Computed values

At the GGA-PBEsol level, AlScTa₂O₈ [P2, #3] ([001] axis strained uniaxially by +1%) shows a computed VBM–CBM gap of 3.46 eV.